Computed values

According to r²SCAN, Ti3Ag3S8 in R-3m has a heat of formation of -1.00 eV/atom. At the HSE level, Mn2Pt3Ni5 in P4/mmm (remark: doubtful: it includes the strain energy of another functional's geometry) shows a heat of formation of -0.22 eV/atom. According to HSE, In2Al5P3Sb4 in R3m has a heat of formation of -0.32 eV/atom. According to GGA-PBEsol, tolovkite (IrSbS) has a heat of formation of -0.54 eV/atom. According to rSCAN, Zn2Ge2SbP3 in C2 (remark: doubtful: it includes the strain energy of another functional's geometry) has a heat of formation of -0.19 eV/atom. According to GGA-PBEsol, Ir2Bi2TeS in P21 has a heat of formation of -0.22 eV/atom. At the vdW-DF2 level, Rh2Pt4In5Sn3 in Pm (remark: doubtful: it includes the strain energy of another functional's geometry) shows a heat of formation of -0.23 eV/atom. According to GGA-PBEsol, Ag3PTe4 in Pmn21 has a heat of formation of 0.09 eV/atom. According to PBEsol+D3(BJ), sanguite (potassium trichloridocuprate(II)) (remark: not the ground state; doubtful) has a heat of formation of -1.30 eV/atom. Measurements on it find a formation enthalpy of -667 kJ/mol (single crystal, 298.15 K). At the GGA-PBEsol level, Ca3Zn2Ga in P-3m1 shows a heat of formation of -0.30 eV/atom. According to LDA, a sheet of WMoS2Se2 in Pmc2_1 (1 layer) (remark: doubtful: it includes the strain energy of another functional's geometry) has a heat of formation of -0.83 eV/atom. At the MACE-MPA-0 (machine-learned potential) level, ordered Hf0.5Ti0.5Pd2 in Cmmm shows a heat of formation of -0.71 eV/atom. According to PET-OMat-S (machine-learned potential), CoPtCu2 in I4/mmm has a heat of formation of 0.02 eV/atom. At the SevenNet-0 (machine-learned potential) level, MgHfNi in P-62m shows a heat of formation of -0.22 eV/atom. At the r2SCAN+D3(BJ) level, Bi2As2Se4TeS in P2/m (remark: doubtful: it includes the strain energy of another functional's geometry) shows a heat of formation of -0.19 eV/atom. At the SCAN level, HfTiNiSi2 in Pmc2_1 (remark: doubtful: it includes the strain energy of another functional's geometry) shows a heat of formation of -0.77 eV/atom. At the r²SCAN level, Ta3MnRu2 in P4/mmm shows a heat of formation of -0.29 eV/atom. According to MACE-MPA-0 (machine-learned potential), Nb2Pt in I4/mcm has a heat of formation of -0.38 eV/atom. At the LDA level, K4CuAgSb2 in C2/m shows a heat of formation of -0.34 eV/atom. At the GGA-PBEsol level, BeNa2SiSe4 in I-4 shows a heat of formation of -0.81 eV/atom. According to GGA-PBEsol, LaNb2Al4 in I4/mmm has a heat of formation of -0.36 eV/atom. According to HSE, La3In2Ga2 in C2/m (remark: doubtful: it includes the strain energy of another functional's geometry) has a heat of formation of -0.68 eV/atom. According to HSE, HfTaNb2Ni4Si8 in I4mm (remark: doubtful) has a heat of formation of -0.63 eV/atom. According to r²SCAN, MgCdZn4S2Se4 in P1 has a heat of formation of -0.97 eV/atom.